Simulation summary

[rev-vdW-DF2] OH adsorbed on Mo(110) precovered with 4.5 N(CH3)2 per nm², 1.12 nm² cell: shortest adsorbate-to-substrate O–Mo bond distance = 2.14 angstrom, adsorbate O–H bond length = 0.98 angstrom